[r2SCAN+rVV10//rev-vdW-DF2] reaction TiCpCl3(g) + 17 AlH(CH3)2(g) → TiAl(s) + 13 Al(CH3)3(g) + 3 AlCl(g) + 7/2 H2(g) (remark: this method missed its lab check, putting depositions too far uphill): ΔE_rxn (electronic) = -5.12 eV, reaction free energy ΔG(T = 200 °C, pi = 1 bar for each gas) = -4.48 eV, reaction free energy ΔG(T = 300 °C, pi = 1 bar for each gas) = -4.55 eV, reaction free energy ΔG(T = 400 °C, pi = 1 bar for each gas) = -4.60 eV
[optB88-vdW//rev-vdW-DF2] reaction 5 MoH2Cp2(g) + 3/2 Si2Cl6(g) + 29/2 H2(g) → Mo5Si3(s) + 5 CpH(g) + 25/2 C2H4(g) + 9 HCl(g) (remark: this method missed its lab check, putting depositions too far uphill): ΔE_rxn (electronic) = 4.28 eV, reaction free energy ΔG(T = 200 °C, pi = 1 bar for each gas) = -0.39 eV, reaction free energy ΔG(T = 300 °C, pi = 1 bar for each gas) = -1.73 eV, reaction free energy ΔG(T = 400 °C, pi = 1 bar for each gas) = -2.99 eV
[optB88-vdW//rev-vdW-DF2] reaction WF6(g) + B2H6(g) → W(s) + 2 BF3(g) + 3 H2(g) (remark: this method missed its lab check, putting depositions too far uphill): ΔE_rxn (electronic) = -3.29 eV, reaction free energy ΔG(T = 200 °C, pi = 1 bar for each gas) = -5.37 eV, reaction free energy ΔG(T = 300 °C, pi = 1 bar for each gas) = -5.74 eV, reaction free energy ΔG(T = 400 °C, pi = 1 bar for each gas) = -6.11 eV
[r2SCAN+rVV10//rev-vdW-DF2] the reaction Cu(P(CH3)3)(acac)(g) + 7/4 O2(g) → Cu(s) + CH3C(O)CHCO(g) + P(CH3)3(g) + CO2(g) + 3/2 H2O(g), acac: acetylacetonate (remark: this method missed its lab check, putting depositions too far uphill): ΔE_rxn (electronic) = -5.68 eV, reaction free energy ΔG(T = 200 °C, pi = 1 bar for each gas) = -7.02 eV, reaction free energy ΔG(T = 300 °C, pi = 1 bar for each gas) = -7.28 eV, reaction free energy ΔG(T = 400 °C, pi = 1 bar for each gas) = -7.54 eV
[optB88-vdW//rev-vdW-DF2] the reaction Mo(N(CH3)2)4(g) + NH3(g) → MoN(s) + 4 CH3NCH2(g) + 7/2 H2(g) (remark: this method missed its lab check, putting depositions too far uphill): ΔE_rxn (electronic) = 2.99 eV, reaction free energy ΔG(T = 200 °C, pi = 1 bar for each gas) = -1.62 eV, reaction free energy ΔG(T = 300 °C, pi = 1 bar for each gas) = -2.37 eV, reaction free energy ΔG(T = 400 °C, pi = 1 bar for each gas) = -3.14 eV
[rev-vdW-DF2] reaction Rh(EtCp)(CO)2(g) + 5/14 CH3CH(CH3)OH(g) → Rh(s) + 5/7 cyclo[C(CHCH3)CHCHCHCH](g) + 5/14 CH3C(CH2)OH(g) + 2 CH2CO(g) (remark: this method missed its lab check, putting depositions too far uphill): ΔE_rxn (electronic) = 2.83 eV, reaction free energy ΔG(T = 200 °C, pi = 1 bar for each gas) = 1.26 eV, reaction free energy ΔG(T = 300 °C, pi = 1 bar for each gas) = 0.97 eV, reaction free energy ΔG(T = 400 °C, pi = 1 bar for each gas) = 0.69 eV
[rev-vdW-DF2] reaction Ni(dmap)2(g) + 2 BH3(g) → Ni(s) + 2 BH2OCH(CH2N(CH3)2)(CH3)(g) + H2(g), dmap: 1-dimethylamino-2-propoxide (remark: this method missed its lab check, putting depositions too far uphill): ΔE_rxn (electronic) = -4.59 eV, reaction free energy ΔG(T = 200 °C, pi = 1 bar for each gas) = -4.42 eV, reaction free energy ΔG(T = 300 °C, pi = 1 bar for each gas) = -4.41 eV, reaction free energy ΔG(T = 400 °C, pi = 1 bar for each gas) = -4.39 eV
[RPBE//rev-vdW-DF2] the reaction MoH2Cp2(g) + 2/3 Si3H8(g) → MoSi2(s) + 2 CpH(g) + 8/3 H2(g) (remark: this method missed its lab check, putting depositions too far uphill): ΔE_rxn (electronic) = -1.65 eV, reaction free energy ΔG(T = 200 °C, pi = 1 bar for each gas) = -3.37 eV, reaction free energy ΔG(T = 300 °C, pi = 1 bar for each gas) = -3.72 eV, reaction free energy ΔG(T = 400 °C, pi = 1 bar for each gas) = -4.06 eV
[rev-vdW-DF2] reaction Co(tmeda)Cl2(g) + 5/3 Al(CH3)3(g) → CoAl(s) + 2/3 AlCl3(g) + 9/2 C2H4(g) + 2 HCN(g) + 11/2 H2(g), tmeda: tetramethylethylenediamine (remark: this method missed its lab check, putting depositions too far uphill): ΔE_rxn (electronic) = 5.30 eV, reaction free energy ΔG(T = 200 °C, pi = 1 bar for each gas) = -2.38 eV, reaction free energy ΔG(T = 300 °C, pi = 1 bar for each gas) = -3.68 eV, reaction free energy ΔG(T = 400 °C, pi = 1 bar for each gas) = -4.99 eV
[rev-vdW-DF2] reaction 2 RuAl(s) + Al(CH3CH(CH2)CH3)3(g) → Ru2Al3(s) + 21/4 C(s) + 27/4 CH4(g) (remark: this method missed its lab check, putting depositions too far uphill): ΔE_rxn (electronic) = -3.47 eV, reaction free energy ΔG(T = 200 °C, pi = 1 bar for each gas) = -7.30 eV, reaction free energy ΔG(T = 300 °C, pi = 1 bar for each gas) = -8.00 eV, reaction free energy ΔG(T = 400 °C, pi = 1 bar for each gas) = -8.69 eV
[RPBE//rev-vdW-DF2] reaction Pt(CH3)2(cod)(g) + 6 H2(g) → Pt(s) + 5/2 C2H4(g) + 5 CH4(g), cod: 1,5-cyclooctadiene (remark: this method missed its lab check, putting depositions too far uphill): ΔE_rxn (electronic) = -5.19 eV, reaction free energy ΔG(T = 200 °C, pi = 1 bar for each gas) = -5.62 eV, reaction free energy ΔG(T = 300 °C, pi = 1 bar for each gas) = -5.84 eV, reaction free energy ΔG(T = 400 °C, pi = 1 bar for each gas) = -6.05 eV
[RPBE//rev-vdW-DF2] reaction Ru(chd)(CO)3(g) + Al(CH3)3(g) → RuAl(s) + C6H6(g) + 1/4 C2H4(g) + 3 CO(g) + 5/2 CH4(g), chd: 1,3-cyclohexadiene (remark: this method missed its lab check, putting depositions too far uphill): ΔE_rxn (electronic) = -0.60 eV, reaction free energy ΔG(T = 200 °C, pi = 1 bar for each gas) = -3.61 eV, reaction free energy ΔG(T = 300 °C, pi = 1 bar for each gas) = -4.19 eV, reaction free energy ΔG(T = 400 °C, pi = 1 bar for each gas) = -4.76 eV